A Ga atom (neighbours O at 1.78, 1.80 and 1.81 Å; nearest metal Ga at 2.58 Å; 1.83 Å from the defect) at an O vacancy (charge +1; the missing O was bonded to 3 Ga; nearest metals Ga at 1.8 Å, Ga at 2.0 Å, Ga at 2.4 Å, Ga at 2.8 Å and Zn at 3.4 Å) in InGaZnO$_4$ quenched into the amorphous state at 3 K ps⁻¹ was studied in LAK on r2SCAN geometries (remark: a learned potential made the glass; this form is never the stable one in HSE06), where its s-projected atomic spin population (PAW sphere) equals 0.009 electrons, its p-orbital spin population in the atom's PAW sphere equals 0.054 electrons and its d-orbital spin population in the atom's PAW sphere equals 0.027 electrons.